Task: estimate the PET-OMAD-S (machine-learned potential) result for the Nb_Ta defect in bcc elemental tantalum (substituted fraction x = 1/32).
Answer: substitutional energy 0.00 eV